First-principles data

r²SCAN on r²SCAN+rVV10 geometries gives the reaction Si-C + HBr → Si-Br + H-C of one molecule with one Si-C bond in OSG network (SiCOH) of composition Si32C16O48H32 whose bridging units are 25% CH2 (lowest-lying among such bonds considered) (remark: barely checked against measurements; the glass is a bond-switching model; probably about 0.2 eV too low, to judge by coupled cluster on molecules) a TS energy (relative to the isolated molecule and bare glass) of 1.17 eV.
LAK on r²SCAN geometries predicts that an O atom (bonded to 4 In; 3.74 Å from the defect) at an O vacancy (charge 0; the missing O was bonded to 3 In; nearest metals In at 1.6 Å, In at 2.2 Å, In at 2.6 Å, In at 2.8 Å and Ga at 3.0 Å) in amorphous InGaO_x (In/Ga = 3/1) (remark: such values missed their lab check; a learned potential made the glass) has a C_Q (e²qQ/h) of ¹⁷O of 2.26 MHz.
DFT (LDA) predicts that polar o-ZrO2 with 6.25% of the cations replaced by Er and 1.56% of the O sites left vacant as compensation (in-plane cell vectors of the polar phase's (111) plane scaled by -2% biaxial strain, own orientation of lowest energy, one special quasi-random Zr30Er2O63 cell) (remark: not checked against measurements) has an energy referenced to the polar Pca21 film of -0.6 meV per formula unit.
hybrid DFT (HSE06) predicts that a Hf atom (bonded to 6 O at 1.94 to 2.45 Å and 1 S at 2.74 Å; bonded to the added S; 3.4 Å into the amorphous HfO2 from the interface) at an O vacancy with added S (charge +2; 2.6 Å into the amorphous HfO2 from the interface) in a stack of a-HfO2 on a-In2O3 (remark: one small model of the interface; includes a wider rearrangement of the stack) has a Hf IAO charge (ground state) of 1.43 e.